[r2SCAN+rVV10] Pca2_1 HfO2 (100) slab in vacuum (6 cation layers), P ∥ c, bare 1×2 slab cell, 1 Mg-for-Hf substitution(s) and 1 O vacancy per 51 Å², dopants mid-film (remark: not checked against measurements; the doped film is only metastable): mean effective coordination number of Mg = 4.9, mean bond length of Mg = 2.050 Å, mean Bader charge of Mg = 1.70 e, shortest distance from Mg to O vacancy = 2.36 Å, mean change in the bond vectors far from the dopants = 0.09 Å
[r2SCAN+rVV10] a free-standing (001) film of 6 cation layers cut from monoclinic (P21/c) Hf0.5Zr0.5O2, Hf and Zr in alternate planes, 2×1 cell, bare, doped with 1 Mg for Hf and 1 O vacancy per 53 Å² cell, dopants in the outermost cation layer at the face with the lower vacuum level before doping (remark: not checked against measurements): mean effective coordination number of Mg = 3.9, mean bond length of Mg = 2.037 Å, mean Bader charge of Mg = 1.69 e, shortest distance from Mg to O vacancy = 3.12 Å, mean change in the bond vectors far from the dopants = 0.01 Å